First-principles data

YSI, Se substituting for S in a sheet, 1 in 12 | HSEsol | calculated width of the largest electronic gap close to E_F 3.685 eV | calculated gap between the highest occupied and lowest unoccupied levels 3.685 eV
SrCaPtAl (R3m) | HSE06 hybrid DFT (remark: doubtful: it includes the strain energy of another functional's geometry) | E_form -0.71 eV per atom
TaNb₂Mo₇W (Cm) | r2SCAN+rVV10 | calculated band gap 0.00 eV
Rb₄BeP₂, (112̄0) surface slab, ~9 Å thick, indexed on the ordered crystal's axes | vdW-DF3-opt1 | conduction band minimum below the vacuum level 2.52 eV
MgLa₂VO₆(112̄0) slab (R3̄), film 11.1 angstroms in thickness | HISS (remark: doubtful: this k-mesh is coarse for a metal) | conduction band minimum below the vacuum level 2.76 eV
ordered RbNaCdTe₁.₅Se₀.₅ (Pm) | vdW-DF-cx | E_form -0.90 eV per atom
WMn2 (Fd-3m), neutral W-on-Mn antisite, 24-atom cell | HSEsol | density of states N(E) averaged over approximately E_F ± 0.4 eV 0.823 states/eV per atom
BaPdAg2Ga4 (R-3m) | MACE-MPA-0 (machine-learned potential) | volume per atom 21.2 Å³/atom
hexagonal Mn₃Ge (P6₃/mmc), Zn atom occupying a Ge lattice site, 1 in every 6 substituted | HSE06 hybrid DFT | substitution energy E_sub 0.09 eV
Ru₄Co, (0001) surface slab, ~11 Å thick ({111} of the parent cubic lattice) | DFT (PBEsol) (remark: doubtful) | magnetic moment per atom 0.26 μB/atom
TiPt₅, (100) surface slab, ca. 10 Å thick, outermost platinum exchanged for iridium | v2-sregTM | density of states N(E) averaged over approximately E_F ± 0.2 eV 1.148 states/eV per atom
tetradymite-type Sb2SeTe2 (R-3m), Fe substituting for Sb, 1 in 14 | r2SCAN+rVV10 | substitution energy E_sub 0.46 eV
Pb₆S₅Te(010) slab (C2/m), film 12.8 angstroms in thickness | sX-LDA | calculated direct gap E_g,dir 1.409 eV
copper germanium selenide (Cmc2₁) | DFT (PBEsol) | strong-absorption edge at α = 10 × 10⁴ cm⁻¹ 0.867 eV | R(589 nm) 36.83 % | n at 589 nm 3.231 | imaginary part of the refractive index at 589 nm 1.599 | n at 193 nm 2.216 | imaginary part of the refractive index at 193 nm 1.888
ordered SrNi₂Ge₀.₅Si₀.₅ (P3̄m1), neutral vacancy on the Ni sublattice (next to 3 Ni and 3 Si), 32-atom host supercell, chemical potentials taken from the elemental phases | DFT (PBEsol) | formation energy E_f 1.10 eV
Hf₂RuAl₃ (R3̄m), neutral Al antisite on the Hf site, simulation box of 24 atoms | r2SCAN meta-GGA | average outward movement of the atoms coordinating the defect site -0.003 Å | maximum host-atom displacement 0.108 Å
MnFe4 (R-3m), (0001) surface, 8.0 Å film | r2SCAN meta-GGA | density of states N(E) averaged over approximately E_F ± 0.2 eV 0.983 states/eV per atom | spin polarisation near the Fermi level -72.34 % | highest spin moment of any atom 3.397 Bohr magnetons
CrAl2 (I41/amd), (001) surface, 17.3 Å film | DFT (PBEsol) | magnetic moment per atom 0.76 μB/atom
TaNi₆Ga (P6̄m2), neutral O interstitial, 24-atom host supercell, chemical potentials taken from the elemental phases | optB88-vdW (remark: doubtful: it includes the strain energy of another functional's geometry) | formation energy E_f -0.25 eV
ordered AgGaS₁.₅Te₀.₅ (C2), Ge atom occupying a Ga lattice site, 1 in every 8 substituted | PET-OMat-S (machine-learned potential) | substitution energy E_sub 1.49 eV
Sr₂CaI₆ (C2/m), 2D sheet, 2 layers thick | revTPSS | ionization potential (IP) 6.86 eV
Cs₂TlH₃F₆ (C2/m) | WC (remark: doubtful) | directionally averaged hole effective mass (harmonic mean) 5.210 m0
rocksaline MgMoN₂, Ca atom occupying a Mg lattice site, 1 in every 8 substituted | r2SCAN meta-GGA | calculated width of the largest electronic gap close to E_F 0.758 eV | calculated gap between the highest occupied and lowest unoccupied levels 0.758 eV
ordered In₀.₂₅Ga₀.₇₅P (Amm2), Mg atom occupying an In lattice site, 1 in every 4 substituted | HSE06 hybrid DFT (remark: doubtful: it includes the strain energy of another functional's geometry) | substitution energy E_sub 0.63 eV
PdPtGe (P6₃mc) | DFT (PBEsol) | bulk elastic modulus 172 GPa
Zn₂Cd₃HgS₄Se₂ (P1) | HSE06 hybrid DFT | average distance d_avg from Zn to the 4 nearest atoms 2.425 Å
Ti₆Pt₇Al₁₆ (Fm3̄m) | rev-vdW-DF2 | E_form -0.81 eV per atom
discandium trisulfide(100) slab (Fddd), film 3.7 angstroms in thickness | DFT (PBEsol) | surface energy σ 0.90 J m-2
InGaNAs (Cm) | DFT (PBEsol) | lowest zone-center optical phonon frequency (negative if imaginary) 31.28 cm-1
RuPd₅GeSi₂(110) slab (Amm2), film 3.5 angstroms in thickness | HSE06 hybrid DFT (remark: doubtful: it includes the strain energy of another functional's geometry) | surface energy σ 1.52 J m-2
Sr2YS3 (P-3m1) | optB88-vdW (remark: doubtful: it includes the strain energy of another functional's geometry) | E_form -2.34 eV per atom
TaNb2MoC2 (P3m1), N substituting for C (next to 6 Nb), 1 in 8 | r2SCAN meta-GGA | lattice parameter along the a axis 3.110 Å | lattice parameter c 9.711 Å | doped-site bond distance d_avg, averaged over the 6 nearest neighbours 2.181 Å | change in average atomic volume -0.414 %